Computed values

Formula, Case, Method, Remark, "Zero-point vibrational correction to E_a, from the start of the path [eV]", ΔE_ZPE of the TS with respect to the separated reactants [eV]
otherwise H-terminated Si(001)-(2×1) with rebonded SB steps, "reaction BH3(g) → BH2* + H* (dissociative adsorption) at two neighbouring rebonded atoms at a step's foot (bare Ge and bare Ge), cell cross-section 4.73 nm² parallel to the surface", r2SCAN+rVV10, the saddle covers only a later part of the step, -0.02, 0.01